Computed values

Task: estimate the PBEsol on r2SCAN geometries result for silicon-site aluminum in NiSi₂ (Fm-3m, no. 225) (remark: not checked against measurements).
Answer: heat of solution of aluminum (references: bulk Al and bulk Si) -0.62 eV

Q: What does r2SCAN meta-GGA give for silicon-site cadmium in TiSi (Pnma, no. 62) (Δμ_i ≤ 0 and vacancy E_f ≥ 0 as the only bounds on the rich limits, no limits from other compounds) (remark: not checked against measurements)?
A: The Cd impurity formation energy in the Ti-rich limit, referenced to bulk Cd is 1.07 eV and the Cd impurity formation energy in the Si-rich limit, referenced to bulk Cd is 2.68 eV.

Task: estimate the optB86b-vdW on r2SCAN geometries result for K on Si's site in Ti5Si3 (P63/mcm) (remark: not checked against measurements).
Answer: heat of solution of potassium (references: bulk K and bulk Si) 7.69 eV

Q: What does HSE06 on r2SCAN geometries give for Mo_i in amorphous Y₂Si₂O₇ (net charge +3, Fermi energy at midgap, cell average over ground-state sites) (remark: not checked against measurements; a learned potential made the glass)?
A: The solution energy relative to a free molybdenum atom is -3.65 eV.

Task: estimate the r2SCAN meta-GGA result for interstitial chlorine in NbN (P-6m2, no. 187) (lowest-energy site, Cl kicks out N and occupies its site, Cl coordinated by 6 Nb and 9 N, host N displaced off-lattice, Cl referenced to gas-phase Cl₂) (remark: not checked against measurements; the small cell strains the interstitial, raising its energy).
Answer: solution energy without ZPE correction 8.06 eV and ZPE-corrected solution energy 8.11 eV

Task: estimate the PBEsol on r2SCAN geometries result for Ga on Rh's site in RhSi (Pnma) (rich limits set by the pure elements or spontaneous vacancies, ignoring other compounds) (remark: not checked against measurements).
Answer: Ga impurity formation energy in the Rh-rich limit, referenced to bulk Ga 2.38 eV and Ga impurity formation energy in the Si-rich limit, referenced to bulk Ga 0.61 eV

Q: What does optB86b-vdW on r2SCAN geometries give for osmium-site gallium in OsAl (Pm-3m, no. 221) (remark: not checked against measurements)?
A: The heat of solution of gallium (references: bulk Ga and bulk Os) is 0.45 eV.

Q: What does r2SCAN meta-GGA give for boron-site silver in ZrB₂ (P6/mmm, no. 191) (remark: not checked against measurements; may not be converged with the cell's size)?
A: The heat of solution of silver (references: bulk Ag and bulk B) is 5.55 eV.

Q: What does r2SCAN meta-GGA give for Ti_i in a-SiCN:H ([H] = 39 at.%) (charge state 0, ground-state site in each structural model, averaged over models) (remark: not checked against measurements; the glass is a bond-switching model)?
A: The solution energy referenced to bulk Ti is 0.50 eV and the solution energy relative to a free titanium atom is -4.14 eV.

Task: estimate the PBEsol on r2SCAN geometries result for aluminum-site tantalum in AuAl₂ (Fm-3m, no. 225) (remark: not checked against measurements).
Answer: heat of solution of tantalum (references: bulk Ta and bulk Al) 1.99 eV

Q: What does PBEsol on r2SCAN geometries give for molybdenum-site beryllium in Mo₃Si (Pm-3n, no. 223) (Δμ_i ≤ 0 and vacancy E_f ≥ 0 as the only bounds on the rich limits, no limits from other compounds) (remark: not checked against measurements)?
A: The Be impurity formation energy in the Mo-rich limit, referenced to bulk Be is 1.47 eV and the Be impurity formation energy in the Si-rich limit, referenced to bulk Be is 0.97 eV.

Task: estimate the RPBE on r2SCAN geometries result for V interstitial in a-Ir₄₅Ta₅₅ (optimized from starting points in the largest free-volume pockets, avg. over sites) (remark: not checked against measurements; a learned potential made the glass).
Answer: solution energy referenced to bulk V 0.10 eV and solution energy at the saddle point of the lowest-barrier hop, relative to bulk V 1.31 eV

Q: What does PBEsol on r2SCAN geometries give for nickel-site beryllium in Ni₂Al₃ (P-3m1, no. 164) (Δμ_i ≤ 0 and vacancy E_f ≥ 0 as the only bounds on the rich limits, no limits from other compounds) (remark: not checked against measurements)?
A: The Be impurity formation energy in the Ni-rich limit, referenced to bulk Be is 1.39 eV and the Be impurity formation energy in the Al-rich limit, referenced to bulk Be is -0.16 eV.

Q: What does r2SCAN meta-GGA give for interstitial tantalum in Ti₂CN (I4₁/amd, no. 141) (ordered alloy) (remark: not checked against measurements; it pushes an atom of Ti off its site)?
A: The solution energy of Ta relative to bulk Ta is 9.11 eV.

Q: What does PBEsol on rescaled r2SCAN geometries give for interstitial boron in Nb (Im-3m, no. 229) (lowest-energy site, B coordinated by 6 Nb, relative to α-rhombohedral B) (remark: the same calculation in r2SCAN missed its lab check on heats of solution)?
A: The solution energy without ZPE correction is 0.16 eV.

Task: estimate the optB86b-vdW on r2SCAN geometries result for Sc on Ir's site in IrO2 (P42/mnm) (remark: not checked against measurements).
Answer: heat of solution of scandium (references: bulk Sc and bulk Ir) -6.67 eV